DFT results

At the PBE level, a neutral Mg vacancy in MgZn3O4 (P3m1) (32-atom cell) (remark: doubtful: the moment doesn't fit the electron count, so bands are partly filled on this k-mesh) shows a net spin magnetisation per cell of 1.752 Bohr magnetons and a largest local spin magnetic moment μ_spin of 0.328 Bohr magnetons.
At the PBEsol level, an In dopant on a Zr site in ordered Hf0.75Zr0.25O2 (P-42m, #111) (1 in every 4 substituted) (remark: doubtful: the moment doesn't fit the electron count, so bands are partly filled on this k-mesh) shows a net spin magnetisation per cell of 0.866 Bohr magnetons and a largest local spin magnetic moment μ_spin of 0.032 Bohr magnetons.